am-InGaZnO4, O atom (bonded to 1 Ga and 3 Zn; 3.20 Å from the defect) at an O vacancy holding one H (charge -1; as H on metal; the missing O was bonded to 1 In, 1 Ga and 2 Zn; nearest metals Zn at 1.9 Å, Zn at 2.1 Å, In at 2.7 Å, Ga at 2.7 Å and Zn at 3.1 Å) | DFT-r2SCAN (remark: such values missed their lab check; a learned potential made the glass; metals trap two of the electrons, and in HSE06 such forms are almost never as stable as charge +1) | C_Q (e²qQ/h) of ¹⁷O -3.98 MHz | electric-field-gradient (EFG) asymmetry η 0.80